{"compound": "the aqueous cleavage of the Si-O bond of SiF3-OSi(NH2)3 (a cluster model of silicon oxynitride) by water (helped by H3PO4)", "system": "3 further explicit waters, etchant at 1 mol/L, associative path", "method": "LC-ωPBE-D3(BJ)/SMD//B3LYP-D4", "remark": "this method missed its lab check", "free energy of the fifth transition state (hydrogen transfer) with respect to the isolated reactants at 25 °C [kJ/mol]": -1.9, "ΔG of the fifth intermediate (adduct) vs. separated reactants at 25 °C [kJ/mol]": -8.9, "ΔG‡ of the Si-O bond-breaking transition state TS6 with respect to the separated reactants at 25 °C [kJ/mol]": 2.2, "Gibbs free energy change from the separated reactants to the product complex at 25 °C [kJ/mol]": -23.1}
{"compound": "reaction of aqueous HF₂⁻ with the arsenic-doped oxide model cluster SiF₃-OAs(OH)₂ that breaks the Si–O bond", "system": "3 extra explicit H2O, [etchant] = 1 M, associative pathway", "method": "PBE0-D3(BJ)/SMD//B3LYP-D4", "remark": "this method missed its lab check; in ωB97M-V/SMD it lies below a neighboring minimum, so is no barrier from that side", "Gibbs free energy of the fifth transition state (3 H transfers) relative to the separated reactants at 25 °C [kJ/mol]": -19.1}
{"compound": "aqueous-phase hydrolysis of the Si-N linkage by H₃O⁺ in the Si(NH₂)₃-N(CH₃)SiH₃ cluster representing SiCN", "system": "3 extra explicit H2O, [etchant] = 1 M, associative pathway", "method": "ωB97M-V/SMD//B3LYP-D4", "remark": "this method missed its lab check; in ωB97M-V/SMD it lies below a neighboring minimum, so is no barrier from that side", "free energy of the fifth transition state (hydrogen transfer) with respect to the isolated reactants at 25 °C [kJ/mol]": -58.9}
{"compound": "the aqueous cleavage of the Hf-O bond of Hf(OH)2F-OHf(OH)3 (a cluster model of HfO2) by H2O2 (keeping its O-O bond)", "system": "3 further explicit waters, etchant at 1 mol/L, a path on which the metal first binds the new group", "method": "ωB97M-V/SMD//B3LYP-D4", "remark": "this method missed its lab check; includes the metal's uptake of water; the metal may hold too few waters; forms with a further bridge, which can be much lower, were left out", "G_rel of the 5th TS (Hf-O bond scission, T = 25 °C, referenced to separated reactants) [kJ/mol]": -62.3, "Gibbs free energy change from the separated reactants to the product complex at 25 °C [kJ/mol]": -67.1}